Computed values

orthorhombic (Pca2_1) Hf0.5Zr0.5O2(111) ferroelectric capacitor with Ru(0001) electrodes at zero bias, 6 cation planes thick, ordered alloy, hcp Ru strained to fit the film, abrupt single-domain model, polarization counted from cubic fluorite, with 1/2 O added and 1/2 H added for each outermost cation at its top interface, polarized away from the top interface, at the interface that the polarization points away from / r2SCAN+rVV10 (remark: not checked against measurements) / Hf(film)–Ru(electrode) contacts per unit interface area 8.8 per nm² / d_min(Hf_film–Ru_electrode) 3.35 Å / average contact length d_avg from hafnium in the film to ruthenium in the electrode 3.67 Å / Zr(film)–Ru(electrode) contacts per unit interface area 4.4 per nm² / d_min(Zr_film–Ru_electrode) 3.67 Å / average contact length d_avg from zirconium in the film to ruthenium in the electrode 3.68 Å